DFT results

crystal & symmetry & method & remark & highest zone-center phonon [cm-1] \\
\hline
PdIr2Si2 & P-3m1 & DFT (PBEsol) & without LO-TO splitting & 360 \\